Gd3CuO6 (P-1) by HSE06 -> bulk modulus in HSE06 140 GPa, shear modulus in HSE06 62 GPa, Young's modulus in HSE06 162 GPa
ErPaO4 (P4/mmm, no. 123) by HSE06 -> bulk modulus in HSE06 222 GPa, shear modulus in HSE06 97 GPa, Young's modulus in HSE06 255 GPa